1. Tl4ZrS4 (C2/m), Cs substituting for Tl (4-fold site), 1 in 12: rVV10 substitutional energy -1.3 eV
2. PtSnTe (Pca21), (100) surface, 13.0 Å film: r²SCAN+SOC near-Fermi-level density of states (DOS, window half-width ≈ 0.2 eV) 0.344 states/eV per atom
3. Hf1 Se6 Ta1 Zr1 (Cm, #8): PET-OMat-S (machine-learned potential) (remark: doubtful: it includes the strain energy of another functional's geometry) formation enthalpy -1.1 eV atom⁻¹
4. B1 Cr1 W1 (Immm, #71), (100)-oriented surface, 4.6 Å film: DFT (PBEsol) γ_surf 4.3 J/m^2
5. Ge1 Pd2 (P31m, #157), Pb_Ge (site 1 of 2), 1 in 9: DFT (r2SCAN) substitutional energy 1.6 eV
6. K2 Mg1 S3 Se1 Zr1 (Pm, #6): GW (G0W0@r²SCAN) calculated band gap 2.4 eV
7. La2Ir2O7 (Fd-3m), S substituting for O (next to 4 La), 1 in 28: r²SCAN+D3(BJ) (remark: doubtful: the cell isn't fully relaxed) substitutional energy 6.9 eV
8. Al1 Ca1 Mg1 Pt2 (I-4m2, #119), (100)-oriented surface, 12.3 Å film: hybrid DFT (HSE06) near-Fermi-level density of states (DOS, window half-width ≈ 0.2 eV) 0.319 states/eV per atom
9. Cd1 Hg2 S4 Zn1 (P3m1, #156), (11-20)-oriented surface, 8.1 Å film: DFT (r2SCAN) γ_surf 0.3 J/m^2
10. Co3 Cu2 (R-3m, #166), (10-11)-oriented surface, 8.5 Å film: DFT (r2SCAN) magnetization M 1.1 μ_B/atom
11. As8 Ga9 N1 (P31m, #157), As_Ga⁰ (site 1 of 4), 36-atom cell, from the pure elements: hybrid DFT (HSE06) (remark: doubtful: it includes the strain energy of another functional's geometry) formation energy 1.8 eV
12. Ag2 Cs2 S4 Ti1 (P4_2/mcm, #132), Nb_Ti, 1 in 4: DFT (PBEsol) (remark: doubtful: the moment doesn't fit the electron count, so bands are partly filled on this k-mesh) total magnetization of the cell 0.778 μ_B, largest on-site spin moment 0.299 μ_B
13. Pt1 Si1 Zr1 (P-62m, #189), (10-10)-oriented surface, 20.8 Å film: DFT (PBEsol) work function φ 4.5 eV
14. Al2 Sr1 Zn2 (I4/mmm, #139), (100)-oriented surface, 4.2 Å film: DFT (r2SCAN) calculated band gap 0.0 eV
15. In3 Ni1 Rh2 (P-3m1, #164), (10-10)-oriented surface, 11.6 Å film: PET-OMat-S (machine-learned potential) γ_surf 1.1 J/m^2
16. Au3 Hf1 Na1 Te4 (P-43m, #215), V_Au⁰, 36-atom cell: DFT (r2SCAN) mean radial displacement of the defect's first coordination shell (positive outward) -0.078 angstrom, maximum atomic displacement in the host lattice 0.111 angstrom
17. O1 Y3 Zr1 (R-3m, #166), W_Zr, 1 in 7: DFT (PBEsol) near-Fermi-level density of states (DOS, window half-width ≈ 0.4 eV) 1.056 states/eV per atom
18. Ag1 Pt1 (R-3m, #166), (10-11)-oriented surface, 9.6 Å film: TM (remark: doubtful: it includes the strain energy of another functional's geometry) γ_surf 1.8 J/m^2
19. tetragonal Pt2Si, Zn_Pt, 1 in 16: DFT (PBEsol) near-Fermi-level density of states (DOS, window half-width ≈ 0.4 eV) 0.317 states/eV per atom
20. C2 Ge1 In1 Ti4 (P-6m2, #187), (11-20)-oriented surface, 4.6 Å film: r²SCAN+SOC near-Fermi-level density of states (DOS, window half-width ≈ 0.2 eV) 0.575 states/eV per atom
21. TaTi2Si3 (P2/m), neutral Ta vacancy, 36-atom cell: DFT (r2SCAN) mean radial displacement of the defect's first coordination shell (positive outward) -0.050 angstrom, maximum atomic displacement in the host lattice 0.102 angstrom
22. S1 Se4 Te1 Zr3 (P3m1, #156): r²SCAN+D3(BJ) near-Fermi-level density of states (DOS, window half-width ≈ 0.4 eV) 0.154 states/eV per atom
23. TaNbNi2Pt2 (Pmm2): DFT (PBEsol) formation enthalpy -0.5 eV atom⁻¹
24. Mn4 Nb1 P2 (P4_2/mnm, #136): DFT (PBEsol) cell volume per atom 12 Å3/atom
25. Cd1 O6 Te1 Ti1 (P312, #149): MACE-MPA-0+D3(BJ) (machine-learned potential) Hill shear modulus 55.84 GPa, Young's modulus E in the Hill approximation 146.4 GPa, stiffness matrix element C11 258.6 GPa, stiffness matrix element C12 125.5 GPa, stiffness matrix element C13 75.54 GPa, stiffness matrix element C33 152.4 GPa
26. Mg3CdZn2O6 (C222), neutral Cd-on-Zn antisite, 24-atom cell, from the pure elements: hybrid DFT (HSE06) (remark: doubtful: it includes the strain energy of another functional's geometry) formation energy 1.3 eV
27. Hf6O (R-3), Zr substituting for Hf, 1 in 24: DFT (r2SCAN) substitutional energy 0.0 eV
28. Se3 Y2 (C2/m, #12), V_Se⁰ (site 2 of 2), 30-atom cell, Se-rich: WC (remark: doubtful: it includes the strain energy of another functional's geometry) formation energy 4.5 eV
29. Sc2RuNi (Fm-3m), (110) surface, 8.9 Å film: r²SCAN+rVV10 near-Fermi-level density of states (DOS, window half-width ≈ 0.2 eV) 0.651 states/eV per atom
30. CsYbS2 (P63/mmc), As substituting for S, 1 in 16: DFT (r2SCAN) (remark: doubtful) near-Fermi-level density of states (DOS, window half-width ≈ 0.4 eV) 2.600 states/eV per atom
31. Al1 Ga2 Se4 Te2 Tl3 (Cm, #8): r²SCAN+D3(BJ) formation enthalpy -0.4 eV atom⁻¹
32. Gd2Tl (P63/mmc): HISS calculated band gap 0.0 eV